compound	space group	system	functional	remark	result
(0 1 0) Au3AgSn2 surface	Cmcm, orthorhombic	7.6-Å-thick slab	DFT-r2SCAN	-	DOS within ~0.2 eV of EF 0.389 states/eV per atom
Ta5CdSe12	P3, trigonal	dopants on nearby sites	PET-MAD-S 1.6 (machine-learned potential)	doubtful: it includes the strain energy of another functional's geometry	pair binding energy (negative = bound) 0.494 eV